Task: estimate the RPBE on rescaled r2SCAN geometries result for interstitial nitrogen (Nᵢ) in AlRu in Pm-3m, No. 221 (under 1 bar each of NH3 and H2, if no compound forms) (remark: not checked against measurements).
Answer: base-10 logarithm of the solid solubility of nitrogen at 100 °C in atoms per matrix atom -19.2, base-10 logarithm of the solid solubility of nitrogen at 400 °C in atoms per matrix atom -10.1 and base-10 logarithm of the solid solubility of nitrogen at 800 °C in atoms per matrix atom -5.6